Q: What does r2SCAN give for Ti2GaSi3 in Amm2?
A: The principal EFG component Vzz at the Ga site is -2.01 ×10²¹ V/m², the asymmetry parameter η of the Ga EFG tensor is 0.15, the modulus of the gallium nuclear quadrupole coupling e²Qq/h is 8.33 MHz and the highest-frequency Ga NQR line is 4.18 MHz.

Q: What does r2SCAN+rVV10 give for Cs₂BaZnBi₂ in Pmc2₁, orthorhombic?
A: The principal EFG component Vzz at the Ba site is 11.4 ×10²¹ V/m², the asymmetry parameter η of the Ba EFG tensor is 0.19, the modulus of the barium nuclear quadrupole coupling e²Qq/h is 64.9 MHz, the highest-frequency Ba NQR line is 32.7 MHz, the principal EFG component Vzz at the Zn site is 9.75 ×10²¹ V/m² and the asymmetry parameter η of the Zn EFG tensor is 0.11.

Task: estimate the r2SCAN result for CuSeS in P2/m, monoclinic.
Answer: principal EFG component Vzz at the Se site 38.0 ×10²¹ V/m², asymmetry parameter η of the Se EFG tensor 0.15, principal EFG component Vzz at the S site 18.6 ×10²¹ V/m², asymmetry parameter η of the S EFG tensor 0.09, modulus of the sulfur nuclear quadrupole coupling e²Qq/h 31.2 MHz and highest-frequency S NQR line 15.6 MHz

Task: estimate the r2SCAN+rVV10 result for FrPt2Se3 in R-3m.
Answer: principal EFG component Vzz at the Fr site -17.1 ×10²¹ V/m², asymmetry parameter η of the Fr EFG tensor 0.00, principal EFG component Vzz at the Se site -11.1 ×10²¹ V/m² and asymmetry parameter η of the Se EFG tensor 0.47

Q: What does r2SCAN give for La₃RuSn in P1̄, triclinic?
A: The principal EFG component Vzz at the Ru site is -13.4 ×10²¹ V/m², the asymmetry parameter η of the Ru EFG tensor is 0.83, the modulus of the ruthenium nuclear quadrupole coupling e²Qq/h is 149 MHz, the highest-frequency Ru NQR line is 40.6 MHz, the principal EFG component Vzz at the Sn site is 5.86 ×10²¹ V/m² and the asymmetry parameter η of the Sn EFG tensor is 0.39.

Q: What does r2SCAN+rVV10 give for WMoS₄ in Cmm2, orthorhombic?
A: The principal EFG component Vzz at the W site is -18.9 ×10²¹ V/m², the asymmetry parameter η of the W EFG tensor is 0.03, the principal EFG component Vzz at the Mo site is -7.06 ×10²¹ V/m², the asymmetry parameter η of the Mo EFG tensor is 0.18, the modulus of the molybdenum nuclear quadrupole coupling e²Qq/h is 3.76 MHz and the highest-frequency Mo NQR line is 1.12 MHz.

Q: What does r2SCAN+U give for FeTiF₆ in Immm, orthorhombic?
A: The principal EFG component Vzz at the Fe site is 20.5 ×10²¹ V/m², the asymmetry parameter η of the Fe EFG tensor is 0.05, the principal EFG component Vzz at the Ti site is -1.01 ×10²¹ V/m², the asymmetry parameter η of the Ti EFG tensor is 0.23, the modulus of the titanium nuclear quadrupole coupling e²Qq/h is 6.05 MHz and the highest-frequency Ti NQR line is 1.29 MHz.

Q: What does r2SCAN give for Ba₁₄SrIr in Imm2, orthorhombic?
A: The principal EFG component Vzz at the Sr site is 2.22 ×10²¹ V/m², the asymmetry parameter η of the Sr EFG tensor is 0.76, the modulus of the strontium nuclear quadrupole coupling e²Qq/h is 16.3 MHz and the highest-frequency Sr NQR line is 2.59 MHz.

Q: What does r2SCAN+rVV10 give for RbAcS₂ in R3̄m, rhombohedral?
A: The principal EFG component Vzz at the Rb site is -3.26 ×10²¹ V/m², the asymmetry parameter η of the Rb EFG tensor is 0.00, the modulus of the rubidium nuclear quadrupole coupling e²Qq/h is 10.5 MHz, the highest-frequency Rb NQR line is 5.27 MHz, the principal EFG component Vzz at the Ac site is 14.7 ×10²¹ V/m² and the asymmetry parameter η of the Ac EFG tensor is 0.00.

Q: What does r2SCAN give for ScNi₁₅Al₄ in P4/mmm, tetragonal?
A: The principal EFG component Vzz at the Sc site is 0.16 ×10²¹ V/m², the asymmetry parameter η of the Sc EFG tensor is 0.00, the modulus of the scandium nuclear quadrupole coupling e²Qq/h is 0.874 MHz and the highest-frequency Sc NQR line is 0.187 MHz.

Task: estimate the r2SCAN result for KLi6RhO6 in R-3m.
Answer: principal EFG component Vzz at the K site -2.42 ×10²¹ V/m², asymmetry parameter η of the K EFG tensor 0.00, modulus of the potassium nuclear quadrupole coupling e²Qq/h 3.53 MHz, highest-frequency K NQR line 1.77 MHz, principal EFG component Vzz at the Li site 0.20 ×10²¹ V/m² and asymmetry parameter η of the Li EFG tensor 0.32

Q: What does r2SCAN+U+rVV10 give for Cr(SO₄)₂Br in C2/m, monoclinic?
A: The principal EFG component Vzz at the Cr site is -2.02 ×10²¹ V/m², the asymmetry parameter η of the Cr EFG tensor is 0.67, the modulus of the chromium nuclear quadrupole coupling e²Qq/h is 7.33 MHz, the highest-frequency Cr NQR line is 3.92 MHz, the principal EFG component Vzz at the S site is -3.26 ×10²¹ V/m² and the asymmetry parameter η of the S EFG tensor is 0.18.

Task: estimate the r2SCAN+rVV10 result for EuYAuTe₃ in Cmcm, orthorhombic.
Answer: principal EFG component Vzz at the Eu site -4.51 ×10²¹ V/m², asymmetry parameter η of the Eu EFG tensor 0.14, modulus of the europium nuclear quadrupole coupling e²Qq/h 98.5 MHz, highest-frequency Eu NQR line 29.4 MHz, principal EFG component Vzz at the Y site 2.28 ×10²¹ V/m² and asymmetry parameter η of the Y EFG tensor 0.99

Task: estimate the r2SCAN result for RbPb2F7 in Cmmm.
Answer: principal EFG component Vzz at the Rb site -3.62 ×10²¹ V/m², asymmetry parameter η of the Rb EFG tensor 0.67, modulus of the rubidium nuclear quadrupole coupling e²Qq/h 11.7 MHz, highest-frequency Rb NQR line 6.25 MHz, principal EFG component Vzz at the Pb site 6.13 ×10²¹ V/m² and asymmetry parameter η of the Pb EFG tensor 0.50

Q: What does r2SCAN give for LiCaPt₂Si₂ in P3̄m1, trigonal?
A: The principal EFG component Vzz at the Li site is 0.04 ×10²¹ V/m², the principal EFG component Vzz at the Ca site is -1.34 ×10²¹ V/m², the asymmetry parameter η of the Ca EFG tensor is 0.00, the modulus of the calcium nuclear quadrupole coupling e²Qq/h is 1.32 MHz, the highest-frequency Ca NQR line is 0.283 MHz and the principal EFG component Vzz at the Si site is 3.37 ×10²¹ V/m².

Q: What does r2SCAN give for TlAg₂GaS₄ in I4̄, tetragonal?
A: The principal EFG component Vzz at the S site is -8.78 ×10²¹ V/m², the asymmetry parameter η of the S EFG tensor is 0.83, the modulus of the sulfur nuclear quadrupole coupling e²Qq/h is 14.7 MHz and the highest-frequency S NQR line is 8.16 MHz.

Task: estimate the r2SCAN result for CaIn5O8 in F-43m.
Answer: principal EFG component Vzz at the Ca site 0.00 ×10²¹ V/m²

Task: estimate the r2SCAN result for NiRh₅Al₄ in P4/mmm, tetragonal.
Answer: principal EFG component Vzz at the Ni site -4.43 ×10²¹ V/m², asymmetry parameter η of the Ni EFG tensor 0.00, modulus of the nickel nuclear quadrupole coupling e²Qq/h 17.4 MHz and highest-frequency Ni NQR line 8.68 MHz

Task: estimate the r2SCAN result for LaAuAl6 in P4/mmm.
Answer: principal EFG component Vzz at the La site 7.26 ×10²¹ V/m², asymmetry parameter η of the La EFG tensor 0.00, modulus of the lanthanum nuclear quadrupole coupling e²Qq/h 36.1 MHz and highest-frequency La NQR line 7.74 MHz

Q: What does r2SCAN give for CsEu(CO₃)₂ in C2/c, monoclinic?
A: The principal EFG component Vzz at the Cs site is -3.10 ×10²¹ V/m², the asymmetry parameter η of the Cs EFG tensor is 0.51, the modulus of the cesium nuclear quadrupole coupling e²Qq/h is 0.257 MHz, the highest-frequency Cs NQR line is 0.054 MHz, the principal EFG component Vzz at the C site is 2.85 ×10²¹ V/m² and the asymmetry parameter η of the C EFG tensor is 0.12.

Q: What does r2SCAN give for Ca₂PtCu₃Ga₄ in P4̄m2, tetragonal?
A: The principal EFG component Vzz at the Ca site is 0.53 ×10²¹ V/m², the asymmetry parameter η of the Ca EFG tensor is 0.39, the modulus of the calcium nuclear quadrupole coupling e²Qq/h is 0.520 MHz and the highest-frequency Ca NQR line is 0.110 MHz.

Q: What does r2SCAN give for Rh₂PtGe₄ in C2/m, monoclinic?
A: The principal EFG component Vzz at the Rh site is 6.16 ×10²¹ V/m² and the asymmetry parameter η of the Rh EFG tensor is 0.84.

Task: estimate the r2SCAN result for RbAcF₄ in P4/mmm, tetragonal.
Answer: principal EFG component Vzz at the F site 1.63 ×10²¹ V/m² and asymmetry parameter η of the F EFG tensor 0.85

Q: What does r2SCAN give for Sc₃Ti in P6₃/mmc, hexagonal?
A: The principal EFG component Vzz at the Sc site is -1.25 ×10²¹ V/m², the asymmetry parameter η of the Sc EFG tensor is 0.75, the modulus of the scandium nuclear quadrupole coupling e²Qq/h is 6.65 MHz, the highest-frequency Sc NQR line is 1.34 MHz, the principal EFG component Vzz at the Ti site is 1.17 ×10²¹ V/m² and the asymmetry parameter η of the Ti EFG tensor is 0.00.

Task: estimate the r2SCAN result for Cu₂AgZn₂ in P4/mbm, tetragonal.
Answer: principal EFG component Vzz at the Zn site 4.00 ×10²¹ V/m², asymmetry parameter η of the Zn EFG tensor 0.17, modulus of the zinc nuclear quadrupole coupling e²Qq/h 11.8 MHz and highest-frequency Zn NQR line 3.52 MHz

Q: What does r2SCAN give for europium thioaluminate in Cccm, orthorhombic?
A: The principal EFG component Vzz at the Eu site is 7.51 ×10²¹ V/m², the asymmetry parameter η of the Eu EFG tensor is 0.40, the modulus of the europium nuclear quadrupole coupling e²Qq/h is 164 MHz, the highest-frequency Eu NQR line is 47.8 MHz, the principal EFG component Vzz at the Al site is -1.31 ×10²¹ V/m² and the asymmetry parameter η of the Al EFG tensor is 0.27.

Q: What does r2SCAN+rVV10 give for KYP₂Se₆ in P2₁2₁2₁, orthorhombic?
A: The principal EFG component Vzz at the K site is -1.04 ×10²¹ V/m², the asymmetry parameter η of the K EFG tensor is 0.21, the modulus of the potassium nuclear quadrupole coupling e²Qq/h is 1.52 MHz, the highest-frequency K NQR line is 0.765 MHz, the principal EFG component Vzz at the Y site is 2.33 ×10²¹ V/m² and the asymmetry parameter η of the Y EFG tensor is 0.56.

Q: What does r2SCAN give for LaPd2In3 in P6/mmm?
A: The principal EFG component Vzz at the La site is 8.32 ×10²¹ V/m², the asymmetry parameter η of the La EFG tensor is 0.00, the modulus of the lanthanum nuclear quadrupole coupling e²Qq/h is 41.4 MHz, the highest-frequency La NQR line is 8.88 MHz, the principal EFG component Vzz at the Pd site is -1.09 ×10²¹ V/m² and the asymmetry parameter η of the Pd EFG tensor is 0.00.

Task: estimate the r2SCAN result for CaLa₂RuO₆ in P2₁/c, monoclinic.
Answer: principal EFG component Vzz at the Ca site 0.48 ×10²¹ V/m², asymmetry parameter η of the Ca EFG tensor 0.81, modulus of the calcium nuclear quadrupole coupling e²Qq/h 0.473 MHz, highest-frequency Ca NQR line 0.094 MHz, principal EFG component Vzz at the La site -12.6 ×10²¹ V/m² and asymmetry parameter η of the La EFG tensor 0.25

Q: What does r2SCAN give for Sr₂Gd₂Ge₂O in I4/mmm, tetragonal?
A: The principal EFG component Vzz at the Sr site is 0.53 ×10²¹ V/m², the asymmetry parameter η of the Sr EFG tensor is 0.00, the modulus of the strontium nuclear quadrupole coupling e²Qq/h is 3.89 MHz, the highest-frequency Sr NQR line is 0.648 MHz, the principal EFG component Vzz at the Gd site is -12.0 ×10²¹ V/m² and the asymmetry parameter η of the Gd EFG tensor is 0.28.

Task: estimate the r2SCAN result for Sr₂Pt₄Zn₃Sn in P4̄m2, tetragonal.
Answer: principal EFG component Vzz at the Sr site 1.57 ×10²¹ V/m², asymmetry parameter η of the Sr EFG tensor 0.73, modulus of the strontium nuclear quadrupole coupling e²Qq/h 11.6 MHz, highest-frequency Sr NQR line 1.85 MHz, principal EFG component Vzz at the Sn site -5.37 ×10²¹ V/m² and asymmetry parameter η of the Sn EFG tensor 0.00

Q: What does r2SCAN give for Sc₃MnIn₃Ge₂ in P6̄2m, hexagonal?
A: The principal EFG component Vzz at the Sc site is 0.42 ×10²¹ V/m², the asymmetry parameter η of the Sc EFG tensor is 0.06, the modulus of the scandium nuclear quadrupole coupling e²Qq/h is 2.22 MHz, the highest-frequency Sc NQR line is 0.475 MHz, the principal EFG component Vzz at the Mn site is 1.61 ×10²¹ V/m² and the asymmetry parameter η of the Mn EFG tensor is 0.00.